Simulation summary

Q: What does a mean-field microkinetic model on optB88-vdW//rev-vdW-DF2 (worse than guessing on published processes) give for the thermal TiSi ALD cycle TiCl4/purge/SiH3N(CH3)2/purge on Si-terminated TiSi(210) (axes b < c < a) (doses: 10 Pa for 2 s then 100 Pa for 10 s, with 5 s purges) (remark: this model missed its lab check; saturation is unsure, as dense layers rebuild the surface; no growth of TiSi, with solid C favoured; that may be false, as this functional puts deposition too far uphill)?
A: The net Si atom uptake per ALD cycle at 400 °C is 0.00 atoms/nm² and the net Ti atom uptake per ALD cycle at 400 °C is 0.00 atoms/nm².

Q: What does r2SCAN + transition-state theory with a kT/h prefactor give for N-vacancy defect near the interface between Al2O3 and Al0.25Ga0.75N(0001) (1.5 Å into the Al0.25Ga0.75N from interface 1, the Ga face, (0001), of Al0.25Ga0.75N against Al2O3, total charge +2, reaction: H in the N vacancy → the vacancy + H on a nearby anion) (remark: one path at one site in one model; the products have a lower arrangement; not checked against measurements)?
A: The log10(k_reverse [s⁻¹]) at 125 °C, incl. ZPE is 5.1 and the log10(k_reverse [s⁻¹]) at 400 °C, incl. ZPE is 8.5.

Q: What does r2SCAN+rVV10 give for PH3 adsorbed at the bare (-111) face of monoclinic HfO2 (associative (non-dissociative) adsorption at 0.76 nm⁻²)?
A: The Bader net charge on the adsorbed molecule or its fragments is 0.08 e and the adsorption-induced change in vacuum level, ΔE_vac is -0.50 eV.

Q: What does r2SCAN ΔSCF give for an In atom (with a share of the trapped electrons; neighbours O at 2.13, 2.14 and 2.53 Å; nearest metal Ga at 2.77 Å; 3.12 Å from the defect) at interstitial H (charge -1; as a hydroxyl; nearest metals Ga at 2.4 Å, Zn at 2.5 Å, In at 3.1 Å, Ga at 3.4 Å and Zn at 3.6 Å) in amorphous InGaZnO4 of low density (5.53 g/cm³) (remark: not checked against measurements; a learned potential made the glass; metals trap two of the electrons, and in HSE06 such forms are almost never as stable as charge +1; includes a lasting rearrangement of the glass; without the cell's charged background, about 0.2 eV higher per unit of positive charge)?
A: The In 3d XPS binding energy shift vs. the mean over In atoms in the defect-free film is -0.14 eV.

Q: What does PBE0-D3(BJ)/SMD//B3LYP-D4 give for Si-N bond breaking in silicon nitride (modeled by the cluster Si(NHSiH3)2F-NHSiH3) by an aqueous etchant of HF plus HCl (associative mechanism, 3 additional explicit waters, preformed etchant complex at 1 mol/L) (remark: this method missed its lab check)?
A: The ΔG(INT3, adduct) vs. separated reactants at 25 °C is -37.1 kJ mol⁻¹, the ΔG(INT4) vs. separated reactants (adduct, 25 °C) is -23.9 kJ mol⁻¹, the relative Gibbs free energy of TS5 (2 H transfers, 25 °C, separated reactants = 0) is -9.3 kJ mol⁻¹, the Gibbs free energy of the fifth intermediate (adduct) relative to the separated reactants at 25 °C is -62.4 kJ mol⁻¹, the free-energy change at 25 °C on going from the separated reactants to the sixth transition state (cleavage of the Si-N bond) is -19.9 kJ mol⁻¹ and the Gibbs energy ΔG of the post-reactive complex relative to the reactants at infinite separation (25 °C) is -68.3 kJ mol⁻¹.

Q: What does ωB97X-D3(BJ) give for gaseous SiMe(OMe) (name: methoxo(methyl)silicon)?
A: The Si–C interatomic distance (central atom to ligand) is 1.890 Å, the distance between Si and O is 1.655 Å and the ∠C–Si–O is 97 deg.

Task: estimate the LDA result for zinc and hafnium co-doped GaN, rocksalt phase, at 25% and 25% of the cation sites, respectively (no applied stress, one SQS realization with cell contents Ga24Zn12Hf12N48) (remark: the same calculation in r2SCAN+rVV10 missed its lab check).
Answer: E − E_wz 347.4 meV per formula unit

Task: estimate the r2SCAN ΔSCF result for a vacancy–hydrogen defect pair (V(Sn)–H(i)) in rutile tin(IV) oxide (P4_2/mnm, no. 136) (charge -3, atom: Sn with 6 O at 1.95 to 2.16 Å, 3.1 Å from the defect) (remark: such values missed their lab check, which had only other elements).
Answer: Sn 3d XPS chemical shift relative to the defect-free host -1.64 eV, initial-state term of ΔE_B(Sn 3d) (defective minus perfect crystal) -1.63 eV and final-state term of the Sn 3d CLS (referenced to the defect-free bulk) -0.01 eV